Simulation summary

According to r2SCAN+rVV10, SrMgBiF [P4/nmm] (at 600 K) has a 100 × F_cubic/F_harmonic at classical thermal displacements of 29, a four-phonon share of heat-carrying phonon scattering in per cent of 15 and a 100 × κC/(κP + κC) of 11.

According to DFT-r2SCAN, PdDy₂BaO₅ [No. 127] (temp. 600 K) has a 100 × F_cubic/F_harmonic at classical thermal displacements of 21, a four-phonon share of heat-carrying phonon scattering in per cent of 15 and a 100 × κC/(κP + κC) of 31.

According to r2SCAN+rVV10, Ba₄OBr₆ [No. 186] (temp. 300 K) has a 100 × F_cubic/F_harmonic at classical thermal displacements of 22, a four-phonon share of heat-carrying phonon scattering in per cent of 12 and a 100 × κC/(κP + κC) of 23.

According to DFT-r2SCAN, Zn₂La₂SbAsO₂ [No. 99] (temp. 300 K) has a 100 × F_cubic/F_harmonic at classical thermal displacements of 18, a four-phonon share of heat-carrying phonon scattering in per cent of 8 and a 100 × κC/(κP + κC) of 3.

At the DFT-r2SCAN level, SrMg₂As₂O₈ [No. 2] (temp. 600 K) shows a 100 × F_cubic/F_harmonic at classical thermal displacements of 22, a four-phonon share of heat-carrying phonon scattering in per cent of 12 and a 100 × κC/(κP + κC) of 37.

At the r2SCAN+rVV10 level, PtMn₃S₈ [No. 166] (temp. 300 K) shows a 100 × F_cubic/F_harmonic at classical thermal displacements of 17, a four-phonon share of heat-carrying phonon scattering in per cent of 6 and a 100 × κC/(κP + κC) of 1.

According to r2SCAN+U, TaMnLaSrO₆ [No. 7] (temp. 600 K) has a 100 × F_cubic/F_harmonic at classical thermal displacements of 21, a four-phonon share of heat-carrying phonon scattering in per cent of 13 and a 100 × κC/(κP + κC) of 36.

At the DFT-r2SCAN level, Cu₃(PO₄)₂ (copper(II) orthophosphate) [No. 2] (temp. 600 K) shows a 100 × F_cubic/F_harmonic at classical thermal displacements of 21, a four-phonon share of heat-carrying phonon scattering in per cent of 24 and a 100 × κC/(κP + κC) of 18.

At the r2SCAN+rVV10 level, AcHICl [No. 160] (temp. 300 K) shows a 100 × F_cubic/F_harmonic at classical thermal displacements of 20, a four-phonon share of heat-carrying phonon scattering in per cent of 9 and a 100 × κC/(κP + κC) of 1.

At the DFT-r2SCAN level, GaMg₂PN₄ [No. 31] (temp. 600 K) shows a 100 × F_cubic/F_harmonic at classical thermal displacements of 18, a four-phonon share of heat-carrying phonon scattering in per cent of 5 and a 100 × κC/(κP + κC) of 2.

According to DFT-r2SCAN, La2W2O9 [P-1] (at 300 K) has a 100 × F_cubic/F_harmonic at classical thermal displacements of 14, a four-phonon share of heat-carrying phonon scattering in per cent of 8 and a 100 × κC/(κP + κC) of 26.

At the DFT-r2SCAN level, ordered GaSb₀.₅P₀.₅ [No. 122] (temp. 600 K) shows a 100 × F_cubic/F_harmonic at classical thermal displacements of 24, a four-phonon share of heat-carrying phonon scattering in per cent of 23 and a 100 × κC/(κP + κC) of 1.